KNa<sub>2</sub>Sb (#225); r2SCAN+rVV10; average phonon frequency of the K atoms: 103 cm-1; average phonon frequency of the Na atoms: 138 cm-1; average phonon frequency of the Sb atoms: 80 cm-1
C<sub>10</sub>H<sub>8</sub>O<sub>6</sub>Zn (#15); r2SCAN+rVV10; average phonon frequency of the Zn atoms: 171 cm-1; average phonon frequency of the H atoms: 1669 cm-1; average phonon frequency of the C atoms: 876 cm-1; average phonon frequency of the O atoms: 540 cm-1
Li<sub>4</sub>(BH<sub>4</sub>)(NH<sub>2</sub>)<sub>3</sub> (#199); r2SCAN; average phonon frequency of the Li atoms: 370 cm-1; average phonon frequency of the B atoms: 571 cm-1; average phonon frequency of the N atoms: 447 cm-1; average phonon frequency of the H atoms: 1473 cm-1
Tm2Cu(SO4)2(TeO3)2 (P-1); r2SCAN; average phonon frequency of the Tm atoms: 127 cm-1; average phonon frequency of the Cu atoms: 207 cm-1; average phonon frequency of the Te atoms: 188 cm-1; average phonon frequency of the S atoms: 687 cm-1; average phonon frequency of the O atoms: 482 cm-1
CuMg<sub>3</sub>Sn<sub>2</sub>S<sub>8</sub> (#44); r2SCAN; average phonon frequency of the Cu atoms: 119 cm-1; average phonon frequency of the Mg atoms: 241 cm-1; average phonon frequency of the Sn atoms: 128 cm-1; average phonon frequency of the S atoms: 236 cm-1
Li<sub>5</sub>CrBr<sub>8</sub> (#65); r2SCAN+U; average phonon frequency of the Li atoms: 218 cm-1; average phonon frequency of the Cr atoms: 229 cm-1; average phonon frequency of the Br atoms: 102 cm-1
Sr<sub>11</sub>Ir<sub>4</sub>O<sub>24</sub> (#88); r2SCAN; average phonon wavenumber: 298 cm-1; Θ<sub>D</sub> from the first moment of the phonon DOS: 571 K; widest gap in the phonon density of states: 61 cm-1; zero-point energy: 55.3 meV/atom; specific heat c<sub>v</sub> at 298 K: 0.375 J g⁻¹ K⁻¹
Ho<sub>2</sub>HgO<sub>4</sub> (#12); r2SCAN; average phonon frequency of the Ho atoms: 140 cm-1; average phonon frequency of the Hg atoms: 104 cm-1; average phonon frequency of the O atoms: 412 cm-1
CoMn<sub>5</sub>O<sub>12</sub> (#12); r2SCAN+U+rVV10; average phonon frequency of the Co atoms: 341 cm-1; average phonon frequency of the Mn atoms: 338 cm-1; average phonon frequency of the O atoms: 503 cm-1
La<sub>2</sub>NHTe (#119); r2SCAN; average phonon frequency of the La atoms: 122 cm-1; average phonon frequency of the N atoms: 376 cm-1; average phonon frequency of the H atoms: 961 cm-1; average phonon frequency of the Te atoms: 87 cm-1
MgVF4 (Cmmm); r2SCAN+U; average phonon frequency of the Mg atoms: 342 cm-1; average phonon frequency of the V atoms: 266 cm-1; average phonon frequency of the F atoms: 307 cm-1
Ge<sub>3</sub>Si<sub>2</sub>O(PO<sub>4</sub>)<sub>6</sub> (#163); r2SCAN; average phonon frequency of the Ge atoms: 287 cm-1; average phonon frequency of the Si atoms: 612 cm-1; average phonon frequency of the P atoms: 665 cm-1; average phonon frequency of the O atoms: 550 cm-1
BaLa(BO3)2 (C2/c); r2SCAN; average phonon frequency of the Ba atoms: 78 cm-1; average phonon frequency of the La atoms: 102 cm-1; average phonon frequency of the B atoms: 825 cm-1; average phonon frequency of the O atoms: 406 cm-1
YCo<sub>4</sub>B<sub>4</sub> (#137); r2SCAN; average phonon frequency of the Y atoms: 177 cm-1; average phonon frequency of the Co atoms: 238 cm-1; average phonon frequency of the B atoms: 515 cm-1
nevskite (BiSe) (P-3m1); r2SCAN+rVV10; average phonon frequency of the Bi atoms: 73 cm-1; average phonon frequency of the Se atoms: 117 cm-1
LiSrN (P42/mmc); r2SCAN; average phonon frequency of the Li atoms: 402 cm-1; average phonon frequency of the Sr atoms: 133 cm-1; average phonon frequency of the N atoms: 336 cm-1
ZnCl2 (Pna21); r2SCAN+rVV10; average phonon frequency of the Zn atoms: 150 cm-1; average phonon frequency of the Cl atoms: 183 cm-1
RhSbO4 (I41md); r2SCAN; average phonon frequency of the Rh atoms: 263 cm-1; average phonon frequency of the Sb atoms: 236 cm-1; average phonon frequency of the O atoms: 489 cm-1
MgGa<sub>2</sub>GeN<sub>4</sub> (#121); r2SCAN; average phonon frequency of the Mg atoms: 353 cm-1; average phonon frequency of the Ga atoms: 237 cm-1; average phonon frequency of the Ge atoms: 283 cm-1; average phonon frequency of the N atoms: 591 cm-1
Ba<sub>2</sub>MgZrS<sub>5</sub> (#36); r2SCAN+rVV10; average phonon frequency of the Ba atoms: 91 cm-1; average phonon frequency of the Mg atoms: 260 cm-1; average phonon frequency of the Zr atoms: 145 cm-1; average phonon frequency of the S atoms: 222 cm-1
corundum-type In<sub>2</sub>O<sub>3</sub>; r2SCAN; average phonon frequency of the In atoms: 174 cm-1; average phonon frequency of the O atoms: 426 cm-1
Ba<sub>2</sub>Fe<sub>2</sub>Ti<sub>4</sub>O<sub>13</sub> (#12); r2SCAN+U; average phonon frequency of the Ba atoms: 95 cm-1; average phonon frequency of the Fe atoms: 251 cm-1; average phonon frequency of the Ti atoms: 320 cm-1; average phonon frequency of the O atoms: 417 cm-1
GaC4N2H4Cl3 (C2/c); r2SCAN+rVV10; average phonon frequency of the Ga atoms: 193 cm-1; average phonon frequency of the C atoms: 860 cm-1; average phonon frequency of the N atoms: 747 cm-1; average phonon frequency of the H atoms: 1683 cm-1; average phonon frequency of the Cl atoms: 171 cm-1
Ba<sub>3</sub>Bi(BO<sub>3</sub>)<sub>3</sub> (#148); r2SCAN; average phonon frequency of the Ba atoms: 101 cm-1; average phonon frequency of the Bi atoms: 100 cm-1; average phonon frequency of the B atoms: 878 cm-1; average phonon frequency of the O atoms: 422 cm-1
spinel MgCo<sub>2</sub>O<sub>4</sub>; r2SCAN+U; average phonon frequency of the Mg atoms: 366 cm-1; average phonon frequency of the Co atoms: 356 cm-1; average phonon frequency of the O atoms: 534 cm-1
Co<sub>3</sub>MnTe<sub>4</sub> (#215); r2SCAN; average phonon frequency of the Co atoms: 161 cm-1; average phonon frequency of the Mn atoms: 173 cm-1; average phonon frequency of the Te atoms: 107 cm-1
NiGe (P63/mmc); r2SCAN; average phonon frequency of the Ni atoms: 195 cm-1; average phonon frequency of the Ge atoms: 162 cm-1
YOF (Pnma); r2SCAN; average phonon frequency of the Y atoms: 191 cm-1; average phonon frequency of the O atoms: 418 cm-1; average phonon frequency of the F atoms: 298 cm-1
Cs<sub>4</sub>PaO<sub>2</sub>(CO<sub>3</sub>)<sub>3</sub> (#15); r2SCAN; average phonon frequency of the Cs atoms: 59 cm-1; average phonon frequency of the Pa atoms: 122 cm-1; average phonon frequency of the C atoms: 952 cm-1; average phonon frequency of the O atoms: 430 cm-1
In<sub>3</sub>O<sub>3</sub>N (#166); r2SCAN; average phonon frequency of the In atoms: 167 cm-1; average phonon frequency of the O atoms: 401 cm-1; average phonon frequency of the N atoms: 547 cm-1
Y3RuO6 (R-3); r2SCAN; average phonon frequency of the Y atoms: 192 cm-1; average phonon frequency of the Ru atoms: 244 cm-1; average phonon frequency of the O atoms: 415 cm-1
Cs<sub>2</sub>LiPO<sub>4</sub> (#36); r2SCAN; average phonon frequency of the Cs atoms: 69 cm-1; average phonon frequency of the Li atoms: 416 cm-1; average phonon frequency of the P atoms: 623 cm-1; average phonon frequency of the O atoms: 459 cm-1